PdTiZr (P4/mmm), neutral zirconium-site vacancy (V_Zr), supercell size: 54 atoms, reference: pure elements
functional: r2SCAN+SOC
E_f: 3.26 eV

Cs2SrMnBr6 (P-3m1), neutral Br vacancy, 30-atom cell, from the pure elements
functional: HSE06 hybrid DFT
remark: doubtful: it includes the strain energy of another functional's geometry
E_f: 4.42 eV

RhTa2C (R-3m), neutral tantalum-site vacancy (V_Ta), supercell size: 28 atoms, reference: pure elements
functional: HSE06 hybrid DFT
remark: doubtful: it includes the strain energy of another functional's geometry
E_f: 3.96 eV

NiCo2HfSi5 (P3m1), neutral silicon-site vacancy (V_Si) (site 4 of 5), supercell size: 36 atoms, reference: pure elements
functional: MS0
remark: doubtful: it includes the strain energy of another functional's geometry
E_f: 2.58 eV

AuNi8La3 (Cm), neutral lanthanum-site vacancy (V_La) (next to 4 La and 12 Ni), supercell size: 36 atoms, reference: pure elements
functional: optB88-vdW
remark: doubtful: it includes the strain energy of another functional's geometry
E_f: 1.23 eV

Zn3La2Ca (P4/mmm), neutral zinc-site vacancy (V_Zn) (next to 8 La), supercell size: 24 atoms, reference: pure elements
functional: GGA-PBEsol
E_f: 1.00 eV

La5B2N4O2 (P-1), neutral oxygen-site vacancy (V_O), supercell size: 26 atoms, reference: pure elements
functional: r2SCAN meta-GGA
E_f: 6.63 eV

CaMg5La2 (C2/m), neutral La-on-Ca antisite, 32-atom cell, from the pure elements
functional: r2SCAN meta-GGA
E_f: -0.14 eV

Ta2CS2, neutral C vacancy in a sheet, 35-atom cell, from the pure elements
functional: GGA-PBEsol
remark: doubtful
E_f: 2.11 eV

NbRu3Al2 (P4/mmm), neutral Nb vacancy, 24-atom cell, from the pure elements
functional: r2SCAN+SOC
remark: doubtful
E_f: 4.38 eV

Pt13Fe3 (Amm2), neutral platinum-site vacancy (V_Pt) (site 4 of 7), supercell of 32 atoms, under iron-rich conditions
functional: r2SCAN meta-GGA
remark: doubtful: it includes the strain energy of another functional's geometry
E_f: 0.57 eV

Mo2V2S3Te5 (P3m1), neutral Te-on-S antisite (site 3 of 3), 36-atom cell, from the pure elements
functional: SOGGA
remark: doubtful: it includes the strain energy of another functional's geometry
E_f: 0.40 eV

AlGa5N2As4 (P3m1), neutral arsenic-site vacancy (V_As) (site 3 of 4), supercell size: 48 atoms, reference: pure elements
functional: r2SCAN-L
remark: doubtful: it includes the strain energy of another functional's geometry
E_f: 2.60 eV

In2Pd2Sc (P-3m1), neutral antisite palladium on the scandium sublattice (Pd_Sc), supercell size: 30 atoms, reference: pure elements
functional: GGA-PBEsol
E_f: 1.73 eV

Hf2SSe3 (P3m1), neutral antisite selenium on the sulfur sublattice (Se_S), supercell size: 24 atoms, reference: pure elements
functional: GGA-PBEsol
remark: doubtful: it includes the strain energy of another functional's geometry
E_f: 0.47 eV

InAu3Zr4 (P4/mmm), neutral antisite zirconium on the indium sublattice (Zr_In), supercell size: 32 atoms, reference: pure elements
functional: HSE06 hybrid DFT
remark: doubtful: it includes the strain energy of another functional's geometry
E_f: 1.07 eV